| Compound | Symmetry | Method | Remark | Mixing energy relative to Y2Sc2In3N7 and Y2Sc2Ga3N7 in the Imm2 structure [meV per atom] |
|---|---|---|---|---|
| Y2Sc2In2GaN7 | Imm2 | PET-OMat-S (machine-learned potential) | doubtful: the cell and its end members may not have kept one structure | 17.31 |